Experiment gives Pt2Si (P-62m) a = 6.44, c = 3.573 Å (Fe2P type) and a density of 16.271 g/cm³ (β, Fe2P type, X-ray density). When Pt2Si (P-62m) is calculated with DFT-PBEsol, the a is 6.491 Å, the unit-cell parameter c is 3.544 Å, the ρ is 16.11 g/cm3, the average nearest-neighbour interatomic distance is 2.420 Å, the min. Si–1NN distance is 2.371 Å and the longest Si–neighbour distance in the first coordination sphere is 2.521 Å.